Relaxed structures from a DFT study of Cu on Si's site at the Si core of the Frank partial of vacancy type in SiC (P63mc)

They can include metastable forms and reference structures, such as a clean host or a free molecule. Learned potentials proposed many of the starting structures, and made any amorphous part.

The defect in the perfect supercell (C384CuSi383, net moment 3 μB), relaxed in r2SCAN:
768
Lattice="15.992 -20.1532 0 15.992 20.1532 0 0 0 12.3107" pbc="T T T"
Cu 15.991 -20.138 0
C 15.992 -18.144 0
Si 17.781 -17.63 0
C 17.776 -15.728 0
Si 15.992 -15.118 0
C 10.661 -13.227 0
C 15.992 -13.227 0
C 21.323 -13.227 0
Si 14.215 -12.595 0
Si 19.547 -12.595 0
C 8.884 -10.702 0
C 14.215 -10.701 0
C 19.546 -10.701 0
Si 10.661 -10.077 0
Si 15.992 -10.077 0
Si 21.323 -10.078 0
C 10.661 -8.189 0
C 15.992 -8.189 0
C 21.323 -8.189 0
Si 7.108 -7.559 0
Si 12.438 -7.558 0
Si 17.769 -7.558 0
Si 23.1 -7.558 0
C 7.109 -5.664 0
C 12.439 -5.663 0
C 17.769 -5.663 0
C 23.099 -5.664 0
Si 5.332 -5.041 0
Si 10.662 -5.04 0
Si 15.992 -5.04 0
Si 21.323 -5.04 0
Si 26.654 -5.04 0
C 5.333 -3.152 0
C 10.662 -3.151 0
C 15.992 -3.151 0
C 21.323 -3.151 0
C 26.654 -3.151 0
Si 3.555 -2.523 0
Si 8.886 -2.52 0
Si 14.216 -2.52 0
Si 19.546 -2.52 0
Si 24.877 -2.52 0
C 30.096 -0.663 0
C 3.561 -0.627 0
C 8.887 -0.625 0
C 14.216 -0.625 0
C 19.546 -0.626 0
C 24.875 -0.625 0
Si 5.336 -0.002 0
Si 10.663 -0.002 0
Si 15.992 -0.002 0
Si 21.322 -0.002 0
Si 26.653 -0.002 0
C 5.333 1.888 0
C 10.662 1.887 0
C 15.992 1.887 0
C 21.322 1.887 0
C 26.653 1.888 0
Si 7.11 2.519 0
Si 12.439 2.518 0
Si 17.769 2.518 0
Si 23.099 2.518 0
Si 28.43 2.519 0
C 7.109 4.413 0
C 12.439 4.413 0
C 17.769 4.412 0
C 23.099 4.413 0
C 28.43 4.415 0
Si 5.332 5.038 0
Si 10.662 5.037 0
Si 15.992 5.036 0
Si 21.322 5.037 0
Si 26.653 5.037 0
C 10.662 6.925 0
C 15.992 6.925 0
C 21.323 6.925 0
Si 8.885 7.556 0
Si 14.215 7.555 0
Si 19.546 7.556 0
Si 24.876 7.557 0
C 14.215 9.45 0
C 8.884 9.451 0
C 19.546 9.45 0
Si 10.661 10.074 0
Si 15.992 10.073 0
Si 21.323 10.074 0
C 10.661 11.963 0
C 15.992 11.961 0
C 21.323 11.962 0
Si 12.438 12.593 0
Si 17.769 12.592 0
C 12.438 14.487 0
C 17.769 14.486 0
Si 15.992 15.109 0
C 15.992 17.003 0
Si 14.208 17.625 0
Si 15.097 -17.629 1.548
C 15.099 -15.728 1.545
Si 13.323 -15.112 1.54
Si 18.661 -15.112 1.54
C 13.325 -13.224 1.539
C 18.658 -13.225 1.54
Si 11.549 -12.595 1.539
Si 16.881 -12.595 1.539
C 11.549 -10.7 1.539
C 16.881 -10.701 1.539
C 22.211 -10.702 1.539
Si 7.996 -10.078 1.539
Si 13.326 -10.077 1.539
Si 18.658 -10.077 1.539
C 7.996 -8.19 1.539
C 13.327 -8.189 1.539
C 18.657 -8.189 1.539
C 23.988 -8.19 1.539
Si 9.773 -7.558 1.539
Si 15.104 -7.558 1.539
Si 20.434 -7.558 1.539
Si 25.765 -7.559 1.539
C 9.774 -5.664 1.539
C 15.104 -5.663 1.539
C 20.434 -5.663 1.539
C 25.765 -5.664 1.539
Si 7.997 -5.04 1.539
Si 13.327 -5.04 1.539
Si 18.657 -5.04 1.539
Si 23.988 -5.04 1.539
C 2.67 -3.159 1.538
C 7.997 -3.151 1.539
C 13.327 -3.151 1.539
C 18.657 -3.151 1.539
C 23.988 -3.151 1.539
C 29.316 -3.159 1.543
Si 6.221 -2.521 1.539
Si 11.55 -2.52 1.539
Si 16.881 -2.52 1.539
Si 22.211 -2.52 1.539
Si 27.542 -2.521 1.54
C 6.223 -0.625 1.539
C 11.551 -0.625 1.539
C 16.881 -0.626 1.539
C 22.21 -0.625 1.539
C 27.532 -0.625 1.545
Si 2.676 0.004 1.536
Si 7.999 -0.002 1.539
Si 13.328 -0.002 1.539
Si 18.657 -0.002 1.539
Si 23.987 -0.002 1.539
Si 29.315 0.005 1.549
C 2.67 1.891 1.54
C 7.998 1.887 1.539
C 13.327 1.887 1.539
C 18.657 1.887 1.539
C 23.987 1.887 1.539
C 29.315 1.891 1.542
Si 4.446 2.521 1.54
Si 9.774 2.518 1.539
Si 15.104 2.518 1.539
Si 20.434 2.518 1.539
Si 25.764 2.519 1.539
C 4.445 4.415 1.54
C 9.774 4.413 1.539
C 15.104 4.412 1.539
C 20.434 4.413 1.539
C 25.764 4.413 1.539
Si 7.997 5.037 1.539
Si 13.327 5.036 1.539
Si 18.657 5.036 1.539
Si 23.988 5.037 1.539
C 7.996 6.926 1.539
C 13.327 6.925 1.539
C 18.657 6.925 1.539
C 23.988 6.926 1.539
Si 6.22 7.557 1.539
Si 11.55 7.556 1.539
Si 16.881 7.555 1.539
Si 22.211 7.556 1.539
C 16.881 9.45 1.539
C 11.55 9.45 1.539
C 22.211 9.451 1.539
Si 7.996 10.075 1.539
Si 13.327 10.073 1.539
Si 18.657 10.074 1.539
C 13.326 11.962 1.539
C 18.658 11.962 1.539
Si 15.104 12.592 1.539
Si 20.435 12.593 1.539
C 15.103 14.486 1.539
C 20.436 14.487 1.539
Si 13.326 15.108 1.54
Si 18.659 15.108 1.538
Si 16.884 17.625 1.544
C 0.944 -0.663 1.634
C 15.99 -18.262 3.081
Si 17.769 -17.634 3.077
C 17.769 -15.738 3.077
Si 15.992 -15.112 3.081
C 10.66 -13.227 3.078
C 15.993 -13.224 3.079
C 21.323 -13.227 3.078
Si 14.215 -12.595 3.078
Si 19.547 -12.595 3.078
C 8.884 -10.701 3.078
C 14.215 -10.7 3.078
C 19.546 -10.701 3.078
Si 10.661 -10.077 3.078
Si 15.992 -10.077 3.078
Si 21.323 -10.078 3.078
C 10.661 -8.189 3.078
C 15.992 -8.189 3.078
C 21.323 -8.189 3.078
Si 7.108 -7.559 3.078
Si 12.438 -7.558 3.078
Si 17.769 -7.558 3.078
Si 23.1 -7.558 3.078
C 7.108 -5.664 3.078
C 12.439 -5.663 3.078
C 17.769 -5.663 3.078
C 23.099 -5.664 3.078
Si 5.331 -5.041 3.078
Si 10.662 -5.04 3.078
Si 15.992 -5.04 3.078
Si 21.323 -5.04 3.078
Si 26.653 -5.041 3.078
C 5.332 -3.152 3.078
C 10.662 -3.151 3.078
C 15.992 -3.151 3.078
C 21.322 -3.151 3.078
C 26.652 -3.152 3.078
Si 3.555 -2.521 3.077
Si 8.886 -2.52 3.078
Si 14.216 -2.52 3.078
Si 19.546 -2.52 3.078
Si 24.875 -2.521 3.078
C 3.565 -0.625 3.082
C 8.886 -0.625 3.078
C 14.216 -0.625 3.078
C 19.545 -0.626 3.078
C 24.872 -0.626 3.079
C 30.204 -0.627 3.082
Si 5.338 0 3.079
Si 10.663 -0.002 3.078
Si 15.992 -0.002 3.078
Si 21.322 -0.002 3.078
Si 26.648 0 3.082
Si 31.976 0.005 3.083
C 5.334 1.888 3.078
C 10.662 1.887 3.078
C 15.992 1.887 3.078
C 21.322 1.887 3.078
C 26.651 1.888 3.079
Si 7.11 2.519 3.078
Si 12.439 2.518 3.078
Si 17.769 2.518 3.078
Si 23.099 2.518 3.078
Si 28.427 2.521 3.079
C 7.109 4.413 3.078
C 12.439 4.413 3.078
C 17.769 4.412 3.078
C 23.099 4.413 3.078
C 28.428 4.415 3.079
Si 5.332 5.038 3.078
Si 10.662 5.036 3.078
Si 15.992 5.036 3.078
Si 21.322 5.037 3.078
Si 26.652 5.038 3.078
C 10.662 6.925 3.078
C 15.992 6.925 3.078
C 21.323 6.925 3.078
Si 8.885 7.556 3.078
Si 14.215 7.555 3.078
Si 19.546 7.556 3.078
Si 24.876 7.557 3.078
C 14.215 9.45 3.078
C 8.884 9.451 3.078
C 19.546 9.45 3.078
Si 10.661 10.074 3.078
Si 15.992 10.073 3.078
Si 21.323 10.074 3.078
C 10.661 11.962 3.078
C 15.992 11.962 3.078
C 21.323 11.963 3.078
Si 12.438 12.592 3.078
Si 17.769 12.593 3.078
C 12.437 14.486 3.079
C 17.769 14.487 3.078
Si 15.991 15.108 3.079
C 15.989 16.994 3.081
Si 14.214 17.63 3.078
Si 15.102 -17.632 4.618
C 15.102 -15.738 4.618
Si 13.325 -15.114 4.617
Si 18.658 -15.116 4.617
C 13.326 -13.226 4.617
C 18.658 -13.227 4.617
Si 11.549 -12.595 4.616
Si 16.881 -12.594 4.617
C 11.55 -10.701 4.616
C 16.881 -10.7 4.617
C 22.211 -10.702 4.617
Si 7.996 -10.078 4.617
Si 13.327 -10.077 4.617
Si 18.658 -10.077 4.617
C 7.996 -8.189 4.617
C 13.327 -8.189 4.616
C 18.657 -8.189 4.617
C 23.988 -8.19 4.616
Si 9.773 -7.558 4.617
Si 15.104 -7.558 4.616
Si 20.434 -7.558 4.616
Si 25.765 -7.559 4.617
C 9.773 -5.663 4.617
C 15.104 -5.663 4.616
C 20.434 -5.663 4.616
C 25.764 -5.665 4.617
Si 7.996 -5.04 4.617
Si 13.327 -5.04 4.616
Si 18.657 -5.04 4.616
Si 23.988 -5.04 4.617
C 2.665 -3.151 4.616
C 7.997 -3.151 4.617
C 13.327 -3.151 4.616
C 18.657 -3.151 4.616
C 23.987 -3.152 4.617
C 29.317 -3.153 4.617
Si 6.22 -2.52 4.617
Si 11.551 -2.52 4.616
Si 16.881 -2.52 4.616
Si 22.21 -2.52 4.617
Si 27.54 -2.521 4.617
C 0.887 -0.626 4.624
C 6.223 -0.626 4.618
C 11.551 -0.625 4.616
C 16.88 -0.626 4.616
C 22.209 -0.626 4.617
C 27.539 -0.625 4.618
Si 2.665 -0.002 4.616
Si 7.999 -0.001 4.617
Si 13.328 -0.002 4.616
Si 18.657 -0.002 4.616
Si 23.985 -0.001 4.617
Si 29.315 -0.001 4.618
C 2.665 1.887 4.616
C 7.998 1.887 4.617
C 13.328 1.887 4.616
C 18.657 1.887 4.616
C 23.986 1.887 4.617
C 29.317 1.888 4.617
Si 4.443 2.518 4.616
Si 9.774 2.518 4.617
Si 15.104 2.518 4.616
Si 20.434 2.518 4.616
Si 25.763 2.519 4.617
C 4.443 4.413 4.616
C 9.774 4.413 4.617
C 15.104 4.412 4.616
C 20.434 4.413 4.616
C 25.763 4.414 4.617
Si 7.997 5.037 4.617
Si 13.327 5.036 4.616
Si 18.657 5.036 4.616
Si 23.987 5.037 4.617
C 7.997 6.925 4.617
C 13.327 6.925 4.616
C 18.657 6.925 4.616
C 23.988 6.926 4.617
Si 6.22 7.557 4.617
Si 11.55 7.556 4.616
Si 16.881 7.556 4.616
Si 22.211 7.556 4.617
C 16.881 9.45 4.616
C 11.55 9.45 4.616
C 22.211 9.451 4.617
Si 7.996 10.075 4.616
Si 13.327 10.073 4.617
Si 18.657 10.074 4.617
C 13.326 11.961 4.617
C 18.658 11.963 4.617
Si 15.103 12.592 4.617
Si 20.434 12.594 4.616
C 15.102 14.486 4.617
C 20.434 14.489 4.616
Si 13.326 15.112 4.617
Si 18.657 15.113 4.616
Si 16.879 17.632 4.616
C 15.99 -18.264 6.155
Si 17.768 -17.635 6.155
C 17.769 -15.74 6.155
Si 15.992 -15.114 6.155
C 10.661 -13.227 6.155
C 15.992 -13.226 6.155
C 21.323 -13.227 6.155
Si 14.215 -12.595 6.155
Si 19.546 -12.596 6.155
C 8.884 -10.702 6.155
C 14.215 -10.701 6.155
C 19.546 -10.701 6.155
Si 10.661 -10.078 6.155
Si 15.992 -10.077 6.155
Si 21.323 -10.078 6.155
C 10.662 -8.189 6.155
C 15.992 -8.188 6.155
C 21.323 -8.189 6.155
Si 7.108 -7.558 6.155
Si 12.438 -7.558 6.155
Si 17.769 -7.558 6.155
Si 23.099 -7.559 6.155
C 7.108 -5.664 6.155
C 12.439 -5.663 6.155
C 17.769 -5.663 6.155
C 23.099 -5.664 6.155
Si 5.331 -5.04 6.155
Si 10.662 -5.04 6.155
Si 15.992 -5.04 6.155
Si 21.322 -5.04 6.155
Si 26.653 -5.041 6.155
C 5.331 -3.151 6.155
C 10.662 -3.151 6.155
C 15.992 -3.151 6.155
C 21.322 -3.151 6.155
C 26.652 -3.152 6.155
Si 3.553 -2.52 6.155
Si 8.886 -2.52 6.155
Si 14.216 -2.52 6.155
Si 19.545 -2.52 6.155
Si 24.875 -2.52 6.155
C 3.555 -0.625 6.155
C 8.887 -0.626 6.155
C 14.216 -0.625 6.155
C 19.545 -0.626 6.155
C 24.874 -0.625 6.155
C 30.204 -0.625 6.155
Si 5.332 -0.002 6.155
Si 10.663 -0.002 6.155
Si 15.992 -0.002 6.155
Si 21.321 -0.002 6.155
Si 26.65 -0.001 6.155
Si 31.979 0.001 6.155
C 5.331 1.887 6.155
C 10.663 1.887 6.155
C 15.992 1.887 6.155
C 21.322 1.887 6.155
C 26.651 1.888 6.155
Si 7.109 2.518 6.155
Si 12.439 2.518 6.155
Si 17.769 2.518 6.155
Si 23.098 2.519 6.155
Si 28.428 2.52 6.155
C 7.108 4.413 6.155
C 12.439 4.413 6.155
C 17.769 4.412 6.155
C 23.099 4.413 6.155
C 28.429 4.414 6.155
Si 5.331 5.037 6.155
Si 10.662 5.036 6.155
Si 15.992 5.036 6.155
Si 21.322 5.037 6.155
Si 26.652 5.038 6.155
C 10.662 6.925 6.155
C 15.992 6.925 6.155
C 21.322 6.925 6.155
Si 8.885 7.556 6.155
Si 14.215 7.555 6.155
Si 19.546 7.556 6.155
Si 24.876 7.557 6.155
C 14.215 9.45 6.155
C 8.885 9.451 6.155
C 19.546 9.45 6.155
Si 10.661 10.074 6.155
Si 15.992 10.073 6.155
Si 21.323 10.075 6.155
C 10.661 11.963 6.155
C 15.992 11.962 6.155
C 21.323 11.964 6.155
Si 12.438 12.593 6.155
Si 17.769 12.594 6.155
C 12.437 14.488 6.155
C 17.769 14.489 6.155
Si 15.991 15.111 6.155
C 15.991 17 6.155
Si 14.214 17.632 6.155
Si 15.102 -17.632 7.692
C 15.102 -15.737 7.693
Si 13.325 -15.114 7.694
Si 18.658 -15.116 7.694
C 13.326 -13.226 7.694
C 18.658 -13.227 7.694
Si 11.549 -12.595 7.694
Si 16.881 -12.594 7.693
C 11.55 -10.701 7.694
C 16.881 -10.7 7.694
C 22.211 -10.702 7.694
Si 7.996 -10.078 7.694
Si 13.327 -10.077 7.694
Si 18.658 -10.077 7.694
C 7.996 -8.189 7.694
C 13.327 -8.189 7.694
C 18.657 -8.189 7.694
C 23.988 -8.19 7.694
Si 9.773 -7.558 7.694
Si 15.104 -7.558 7.694
Si 20.434 -7.558 7.694
Si 25.765 -7.559 7.694
C 9.773 -5.663 7.694
C 15.104 -5.663 7.694
C 20.434 -5.663 7.694
C 25.764 -5.665 7.694
Si 7.996 -5.04 7.694
Si 13.327 -5.04 7.694
Si 18.657 -5.04 7.694
Si 23.988 -5.04 7.694
C 2.665 -3.151 7.695
C 7.997 -3.151 7.694
C 13.327 -3.151 7.694
C 18.657 -3.151 7.694
C 23.987 -3.152 7.694
C 29.317 -3.153 7.693
Si 6.22 -2.52 7.694
Si 11.551 -2.52 7.694
Si 16.881 -2.52 7.694
Si 22.21 -2.52 7.694
Si 27.54 -2.521 7.694
C 0.887 -0.626 7.686
C 6.223 -0.626 7.692
C 11.551 -0.625 7.694
C 16.88 -0.626 7.694
C 22.209 -0.626 7.694
C 27.539 -0.625 7.693
Si 2.665 -0.002 7.695
Si 7.999 -0.001 7.693
Si 13.328 -0.002 7.694
Si 18.657 -0.002 7.694
Si 23.985 -0.001 7.693
Si 29.315 -0.001 7.692
C 2.665 1.887 7.695
C 7.998 1.887 7.694
C 13.327 1.887 7.694
C 18.657 1.887 7.694
C 23.986 1.887 7.694
C 29.317 1.888 7.693
Si 4.443 2.518 7.694
Si 9.774 2.518 7.694
Si 15.104 2.518 7.694
Si 20.434 2.518 7.694
Si 25.763 2.519 7.693
C 4.443 4.413 7.694
C 9.774 4.413 7.694
C 15.104 4.412 7.694
C 20.434 4.413 7.694
C 25.763 4.414 7.694
Si 7.997 5.037 7.694
Si 13.327 5.036 7.694
Si 18.657 5.036 7.694
Si 23.987 5.037 7.694
C 7.997 6.925 7.694
C 13.327 6.925 7.694
C 18.657 6.925 7.694
C 23.988 6.926 7.694
Si 6.22 7.557 7.694
Si 11.55 7.556 7.694
Si 16.881 7.556 7.694
Si 22.211 7.556 7.694
C 16.881 9.45 7.694
C 11.55 9.45 7.694
C 22.211 9.451 7.694
Si 7.996 10.075 7.694
Si 13.327 10.073 7.694
Si 18.657 10.074 7.694
C 13.326 11.961 7.694
C 18.658 11.963 7.694
Si 15.103 12.592 7.693
Si 20.434 12.594 7.694
C 15.102 14.486 7.693
C 20.434 14.489 7.694
Si 13.326 15.112 7.693
Si 18.657 15.113 7.694
Si 16.879 17.632 7.694
C 15.99 -18.262 9.23
Si 17.769 -17.634 9.233
C 17.769 -15.738 9.233
Si 15.992 -15.112 9.23
C 10.66 -13.227 9.233
C 15.993 -13.224 9.232
C 21.323 -13.227 9.232
Si 14.215 -12.595 9.233
Si 19.547 -12.595 9.232
C 8.884 -10.701 9.233
C 14.215 -10.7 9.233
C 19.546 -10.701 9.232
Si 10.661 -10.077 9.233
Si 15.992 -10.077 9.233
Si 21.323 -10.078 9.233
C 10.661 -8.189 9.233
C 15.992 -8.189 9.233
C 21.323 -8.189 9.233
Si 7.108 -7.559 9.233
Si 12.438 -7.558 9.233
Si 17.769 -7.558 9.233
Si 23.1 -7.558 9.233
C 7.108 -5.664 9.233
C 12.439 -5.663 9.233
C 17.769 -5.663 9.233
C 23.099 -5.664 9.233
Si 5.331 -5.041 9.233
Si 10.662 -5.04 9.233
Si 15.992 -5.04 9.233
Si 21.323 -5.04 9.233
Si 26.653 -5.041 9.232
C 5.332 -3.152 9.233
C 10.662 -3.151 9.233
C 15.992 -3.151 9.233
C 21.322 -3.151 9.233
C 26.652 -3.152 9.232
Si 3.555 -2.521 9.234
Si 8.886 -2.52 9.233
Si 14.216 -2.52 9.233
Si 19.546 -2.52 9.233
Si 24.875 -2.521 9.232
C 3.565 -0.625 9.228
C 8.886 -0.625 9.233
C 14.216 -0.625 9.233
C 19.545 -0.626 9.233
C 24.872 -0.626 9.232
C 30.204 -0.627 9.229
Si 5.338 0 9.232
Si 10.663 -0.002 9.233
Si 15.992 -0.002 9.233
Si 21.322 -0.002 9.233
Si 26.648 0 9.228
Si 31.976 0.005 9.228
C 5.334 1.888 9.232
C 10.662 1.887 9.233
C 15.992 1.887 9.233
C 21.322 1.887 9.233
C 26.651 1.888 9.231
Si 7.11 2.519 9.232
Si 12.439 2.518 9.233
Si 17.769 2.518 9.233
Si 23.099 2.518 9.233
Si 28.427 2.521 9.231
C 7.109 4.413 9.233
C 12.439 4.413 9.233
C 17.769 4.412 9.233
C 23.099 4.413 9.233
C 28.428 4.415 9.232
Si 5.332 5.038 9.232
Si 10.662 5.036 9.233
Si 15.992 5.036 9.233
Si 21.322 5.037 9.233
Si 26.652 5.038 9.232
C 10.662 6.925 9.233
C 15.992 6.925 9.233
C 21.323 6.925 9.233
Si 8.885 7.556 9.233
Si 14.215 7.555 9.233
Si 19.546 7.556 9.233
Si 24.876 7.557 9.233
C 14.215 9.45 9.233
C 8.884 9.451 9.233
C 19.546 9.45 9.233
Si 10.661 10.074 9.233
Si 15.992 10.073 9.233
Si 21.323 10.074 9.233
C 10.661 11.962 9.233
C 15.992 11.962 9.233
C 21.323 11.963 9.232
Si 12.438 12.592 9.232
Si 17.769 12.593 9.233
C 12.437 14.486 9.232
C 17.769 14.487 9.233
Si 15.991 15.108 9.232
C 15.989 16.994 9.23
Si 14.214 17.63 9.232
C 0.944 -0.663 10.677
Si 15.097 -17.63 10.762
C 15.099 -15.728 10.766
Si 13.323 -15.112 10.77
Si 18.661 -15.113 10.77
C 13.325 -13.224 10.772
C 18.658 -13.225 10.771
Si 11.549 -12.595 10.772
Si 16.881 -12.595 10.772
C 11.549 -10.7 10.772
C 16.881 -10.701 10.772
C 22.211 -10.702 10.772
Si 7.996 -10.078 10.772
Si 13.326 -10.077 10.772
Si 18.658 -10.077 10.772
C 7.996 -8.19 10.772
C 13.327 -8.189 10.772
C 18.657 -8.189 10.772
C 23.988 -8.19 10.772
Si 9.773 -7.558 10.772
Si 15.104 -7.558 10.772
Si 20.434 -7.558 10.772
Si 25.765 -7.559 10.772
C 9.774 -5.664 10.772
C 15.104 -5.663 10.772
C 20.434 -5.663 10.772
C 25.765 -5.664 10.772
Si 7.997 -5.04 10.772
Si 13.327 -5.04 10.772
Si 18.657 -5.04 10.772
Si 23.988 -5.04 10.772
C 2.67 -3.159 10.773
C 7.997 -3.151 10.772
C 13.327 -3.151 10.772
C 18.657 -3.151 10.772
C 23.988 -3.151 10.772
C 29.316 -3.159 10.767
Si 6.221 -2.521 10.771
Si 11.55 -2.52 10.772
Si 16.881 -2.52 10.772
Si 22.211 -2.52 10.772
Si 27.542 -2.521 10.771
C 6.223 -0.625 10.771
C 11.551 -0.625 10.772
C 16.881 -0.626 10.772
C 22.21 -0.625 10.772
C 27.532 -0.625 10.765
Si 2.676 0.005 10.775
Si 7.999 -0.002 10.772
Si 13.328 -0.002 10.772
Si 18.657 -0.002 10.772
Si 23.987 -0.002 10.772
Si 29.315 0.005 10.762
C 2.67 1.891 10.771
C 7.998 1.887 10.772
C 13.327 1.887 10.772
C 18.657 1.887 10.772
C 23.987 1.887 10.772
C 29.315 1.891 10.769
Si 4.446 2.521 10.771
Si 9.774 2.518 10.772
Si 15.104 2.518 10.772
Si 20.434 2.518 10.772
Si 25.764 2.519 10.772
C 4.445 4.415 10.771
C 9.774 4.413 10.772
C 15.104 4.412 10.772
C 20.434 4.413 10.772
C 25.764 4.413 10.772
Si 7.997 5.037 10.772
Si 13.327 5.036 10.772
Si 18.657 5.036 10.772
Si 23.988 5.037 10.772
C 7.996 6.926 10.772
C 13.327 6.925 10.772
C 18.657 6.925 10.772
C 23.988 6.926 10.772
Si 6.22 7.557 10.772
Si 11.55 7.556 10.772
Si 16.881 7.555 10.772
Si 22.211 7.556 10.772
C 16.881 9.45 10.772
C 11.55 9.45 10.772
C 22.211 9.451 10.772
Si 7.996 10.075 10.772
Si 13.327 10.073 10.772
Si 18.657 10.074 10.772
C 13.326 11.962 10.772
C 18.658 11.962 10.772
Si 15.104 12.592 10.772
Si 20.435 12.593 10.772
C 15.103 14.486 10.771
C 20.436 14.487 10.772
Si 13.326 15.108 10.77
Si 18.659 15.108 10.772
Si 16.884 17.625 10.766
